{"formula": "a-InGaZnO4 (low density, 5.24 g/cc)", "case": "O atom (bonded to 1 In, 1 Ga and 1 Zn; 3.89 Å from the defect) at interstitial H (charge +1; as a hydroxyl; nearest metals Zn at 2.5 Å, Zn at 2.6 Å, Zn at 2.6 Å, In at 2.7 Å and In at 3.2 Å)", "xc": "r²SCAN", "remark": "such values missed their lab check; a learned potential made the glass; includes a lasting rearrangement of the glass", "¹⁷O C_Q [MHz]": 5.59, "electric field gradient asymmetry parameter": 0.41}